Simulation summary

Compound & Symmetry & Case & Method & Result \\
\hline
CdGa$_{3}$ & Cmmm & +2% uniaxial deformation along [010] & r²SCAN & longest distance from Ga to its first shell of neighbours 3.093 Å; mean transverse strain -0.938 % \\
In5GaP4Sb2 & Cm & +1.6% biaxial strain in the (001) plane & r²SCAN & longest distance from Ga to its first shell of neighbours 2.652 Å; strain normal to the (001) plane -1.320 % \\
In5AlGa2PAs7 & Pm & -3% biaxial strain in the (100) plane & HSE06 & longest distance from Ga to its first shell of neighbours 2.480 Å; strain normal to the (100) plane 2.099 % \\
BaRu$_{2}$Ga$_{5}$ & Immm & - & r²SCAN & longest distance from Ga to its first shell of neighbours 3.235 Å \\
AlGaO3 & C2/c & +1.6% biaxial strain in the (001) plane & r²SCAN & longest distance from Ga to its first shell of neighbours 1.898 Å; strain normal to the (001) plane -1.229 % \\
Tl$_{3}$GaAlSb$_{5}$ & Imm2 & (010) plane strained biaxially by +0.8% & r²SCAN & longest distance from Ga to its first shell of neighbours 2.722 Å; strain normal to the (010) plane -0.571 % \\
Zn2In2GaGe & P1 & -1.6% biaxial strain in the (001) plane & r²SCAN & longest distance from Ga to its first shell of neighbours 2.726 Å; strain normal to the (001) plane 1.154 % \\
Sc$_{3}$Pt$_{2}$Ga & Immm & (010) plane strained biaxially by -1% & r²SCAN & longest distance from Ga to its first shell of neighbours 3.517 Å; strain normal to the (010) plane 1.197 % \\
CuAgGa4As2Te4 & C222 & at 4 GPa & HSE06 & longest distance from Ga to its first shell of neighbours 2.593 Å; change in volume -6.029 % \\
Ga$_{4}$AlInN$_{6}$ & Cmmm & +1.6% uniaxial deformation along [001] & HSE06 & longest distance from Ga to its first shell of neighbours 2.178 Å; mean transverse strain -0.486 % \\
Cu$_{2}$ZnGa$_{2}$S$_{5}$ & Cm & (010) plane strained biaxially by +2.4% & r²SCAN & longest distance from Ga to its first shell of neighbours 2.354 Å; strain normal to the (010) plane -1.621 % \\
ScGaNb$_{2}$O$_{8}$ & P$\bar{1}$ & (010) plane strained biaxially by +4.5% & r²SCAN & longest distance from Ga to its first shell of neighbours 2.090 Å; strain normal to the (010) plane -3.918 % \\
CuGaTe2 & Pm & -0.8% biaxial strain in the (001) plane & r2SCAN+D3(BJ) & longest distance from Ga to its first shell of neighbours 2.707 Å; strain normal to the (001) plane 0.838 % \\
Zr2Ir2Al3Ga & Cm & +2% biaxial strain in the (010) plane & r²SCAN & longest distance from Ga to its first shell of neighbours 3.241 Å; strain normal to the (010) plane -2.026 % \\
β-gallium(III) selenide & - & -0.5% uniaxial deformation along [010] & HSE06 & longest distance from Ga to its first shell of neighbours 2.472 Å; mean transverse strain 0.091 % \\
K$_{4}$Li$_{2}$AlGaP$_{4}$ & I222 & external pressure of 8 GPa & HSE06 & longest distance from Ga to its first shell of neighbours 2.376 Å; change in volume -15.71 % \\